Computed values

Task: estimate the r2SCAN meta-GGA result for In3Pd3Pt3ScZr2 (No. 44).
Answer: ΔHf -0.91 eV atom⁻¹

Q: What does r2SCAN meta-GGA give for RuW2Ta3 (No. 123)?
A: The lattice constant a is 3.201 Å, the lattice parameter c is 9.643 Å, the calculated density is 17.00 g/cc and the mean NN distance is 2.772 Å.

Task: estimate the r2SCAN meta-GGA result for MgLi2TiSe4 (I-4).
Answer: mean atomic volume 24.9 Å^3/atom

Task: estimate the MACE-MPA-0 (machine-learned potential) result for Ru3WTa4 (No. 123).
Answer: mean atomic volume 16.3 Å^3/atom